copper in #225, Hf substituting for Cu at the unstable stacking fault for 1/6[11-2] slip on (111) by DFT (r2SCAN) → QTAIM charge of Hf in the site adjacent to the fault plane 1.56 e, nearest-neighbor distance of Hf on the site nearest the fault plane 2.582 Å, Bader charge on Hf in the bulk-like region far from the fault 1.55 e, Hf nearest-neighbour distance far from the fault plane 2.607 Å, relaxation volume at a bulk-like site far from the fault plane 10.8 Å³
α-cristobalite SiO2(101) with 4.9 single silanols per nm², etch step (*O)3Si(OCH3) + HF(g) + H2O(g) → (*O)2SiF(OCH3) + *OH + H2O(g) (HF breaking the Si-O back bond, with H2O as the proton's relay), 1.63 nm² cell by HSE06-D3(BJ)//r²SCAN+rVV10 with a ωB97M-V cluster correction (remark: not checked against measurements) → pre-reaction coadsorption energy of the two molecules (negative values indicate binding) -1.32 eV, ΣE(isolated products) − ΣE(isolated reactants) 0.35 eV